Simulation summary

Mo(110) with adsorbed CH₃CHCH₂ | detailed balance with unit sticking on r2SCAN+rVV10//rev-vdW-DF2 (remark: the same calculation in rev-vdW-DF2 missed its lab check on binding energies) | log10 of the desorption rate constant in s⁻¹ (200 °C): -3.4 | log10 of the desorption rate constant in s⁻¹ (300 °C): 0.3 | log10 of the desorption rate constant in s⁻¹ (400 °C): 2.8